At the PET-MAD-S 1.6+D3(BJ) (machine-learned potential) level, hexagonal ordered GaTe0.75Se0.25 (P-6m2) shows a Voigt–Reuss–Hill shear modulus of 17.54 GPa, an isotropic Young's modulus in the Voigt–Reuss–Hill (VRH) scheme of 43.48 GPa, a largest normal-mode wavenumber at the simulation cell's Brillouin-zone center of 297.9 cm^-1, a relative energy E_rel (reference: P3m1 ordering) of -1.397 meV/atom and a Poisson's ratio from the Hill-averaged bulk and shear moduli of 0.239.
According to RPBE, monoclinic AuCuMn2Sb2 (Cm) (under uniaxial strain of +1% in the [001] direction) has a magnetization M of 0.0 μB per atom.
According to PBEsol, gray antimony (Sb) has a unit-cell edge length a of 4.327 angstrom, a lattice parameter c of 11.05 angstrom, a ρ_calc of 6.770 g/cm^3, a mean nearest-neighbor separation of 2.931 angstrom and a minimum distance from Sb to any other atom of 2.931 angstrom. Experiment gives Sb (R-3m) a = 4.307, c = 11.273 Å (rhombohedral, hexagonal axes) and a density of 6.62 g/cm³ (trigonal, 293 K).
According to vdW-DF-cx, monoclinic ordered MoS0.5SeTe0.5 (P21/m) (biaxially strained by +2.4% in the (001) plane) has a hole effective mass (harmonic mean over directions) of 0.911 m₀.